Computed values

When wz-GaN with a cation-site Sc concentration of 41.7% ((0001) film, +1% epitaxial strain, one Ga28Sc20N48 SQS supercell) is calculated with r²SCAN+rVV10 (remark: not checked against measurements), the longitudinal bulk acoustic wave velocity along the c axis, open circuit is 6.72 km s⁻¹.